First-principles data

When Mn diffusing interstitially in cubic ZnS (path: the lowest for long-range travel, charge +2) is calculated with HSE06 hybrid DFT (remark: not checked against measurements), the minimum eigenvalue of ΔP_ij = P_ij(saddle) − ⟨P_ij(ground state)⟩, averaged over orientations, P being the elastic dipole tensor (positive for expansion) is -2.0 eV, the second-largest eigenvalue of the migration dipole tensor P_sad − ⟨P_gs⟩, ground state averaged over its orientations, positive sign for dilation is 1.9 eV and the ΔP_max, largest principal elastic dipole of the transition state after subtracting the orientation-averaged ground-state dipole (positive for dilatation of the crystal) is 1.9 eV.
When Pd diffusing interstitially in anatase (TiO2) (path: the lowest for long-range travel, charge +2) is calculated with r2SCAN meta-GGA (remark: not checked against measurements), the minimum eigenvalue of ΔP_ij = P_ij(saddle) − ⟨P_ij(ground state)⟩, averaged over orientations, P being the elastic dipole tensor (positive for expansion) is -3.5 eV, the second-largest eigenvalue of the migration dipole tensor P_sad − ⟨P_gs⟩, ground state averaged over its orientations, positive sign for dilation is 4.6 eV and the ΔP_max, largest principal elastic dipole of the transition state after subtracting the orientation-averaged ground-state dipole (positive for dilatation of the crystal) is 10.0 eV.
We ran HSE06 hybrid DFT on Cl diffusing interstitially in cubic InP (space group F-43m, No. 216) (path: the lowest for long-range travel, charge -1) (remark: the same calculation in r2SCAN missed its lab check) and found that its minimum eigenvalue of ΔP_ij = P_ij(saddle) − ⟨P_ij(ground state)⟩, averaged over orientations, P being the elastic dipole tensor (positive for expansion) is -2.6 eV, its second-largest eigenvalue of the migration dipole tensor P_sad − ⟨P_gs⟩, ground state averaged over its orientations, positive sign for dilation is -0.7 eV and its ΔP_max, largest principal elastic dipole of the transition state after subtracting the orientation-averaged ground-state dipole (positive for dilatation of the crystal) is 7.4 eV.
We ran HSE06 hybrid DFT on F migration by the interstitial mechanism in wurtzite BeO (space group P63mc) (path: the lowest for long-range travel, charge +1) (remark: a rival form or path lies close; not checked against measurements) and found that its minimum eigenvalue of ΔP_ij = P_ij(saddle) − ⟨P_ij(ground state)⟩, averaged over orientations, P being the elastic dipole tensor (positive for expansion) is -9.1 eV, its second-largest eigenvalue of the migration dipole tensor P_sad − ⟨P_gs⟩, ground state averaged over its orientations, positive sign for dilation is 1.3 eV and its ΔP_max, largest principal elastic dipole of the transition state after subtracting the orientation-averaged ground-state dipole (positive for dilatation of the crystal) is 6.1 eV.